First-principles data

- HfMo2N3 (space group P-6m2): RPBE (remark: doubtful: it includes the strain energy of another functional's geometry) formation energy -0.45 eV/atom
- BiCaEu (space group I4/mmm): DFT (PBEsol) formation energy -0.80 eV/atom
- V3Al (space group Pm-3n): DFT (PBEsol) formation energy -0.13 eV/atom
- AlAsIn2N2 (space group Pm): DFT (PBE) (remark: doubtful: it includes the strain energy of another functional's geometry) formation energy -0.06 eV/atom